Calculated properties

bare Si(001)-2×1, band of the wag of PH2 bonded to Ge (one mode per cell) at the reacting site after the step PH3(g) → PH2* + H* (at the two atoms of one dimer (bare Ge and bare Ge)), A_cell = 2.4 nm²
functional: rev-vdW-DF2
remark: not checked against measurements; the product may have lower forms
IIR per cell (E ⊥ surface): 1.8 km/mol

monoclinic HfO2 (space group P21/c), F on O's site next to a vacancy of O, charge +1, on the O site with 4 Hf at 2.14 to 2.25 Å and the O site with 3 Hf at 2.04 to 2.14 Å, atom: F with 3 Hf at 2.15 to 2.28 Å and 6 O at 2.48 to 2.77 Å, part of the defect
functional: DFT (r2SCAN)
ground-state q_Bader(F): -0.80 e

ZrO2 in the monoclinic P21/c phase with cation-site fractions of 6.25% La and 3.12% Si and a compensating O-site vacancy fraction of 1.56%, fully relaxed, single Zr29La2SiO63 SQS
functional: hybrid DFT (HSE06)
remark: not checked against measurements
computed bandgap energy (counting any defect levels): 5.48 eV

a-In–Ga–Zn–O with cation ratio In:Ga:Zn = 2:1:1, In atom (neighbours O at 2.05, 2.12, 2.16, 2.19 and 2.23 Å; H at 2.02 Å; nearest metal Zn at 3.01 Å; 2.02 Å from the defect) at interstitial H (charge 0; as H on metal; nearest metals Zn at 1.8 Å, Zn at 1.9 Å, In at 2.0 Å, Zn at 2.4 Å and Ga at 3.2 Å)
functional: HSE06 on r2SCAN geometries
remark: a learned potential made the glass; this method's Ga and In couplings were 30 to 70% too small in two measured radicals; the isotropic part lacks core polarization; this form is never the stable one in HSE06
a_iso(¹¹⁵In): -186 MHz
smallest-magnitude eigenvalue of the In-115 hyperfine matrix: -150 MHz
middle eigenvalue of the In-115 hyperfine matrix (ordered by magnitude): -203 MHz
¹¹⁵In hyperfine coupling tensor principal component (largest in magnitude): -206 MHz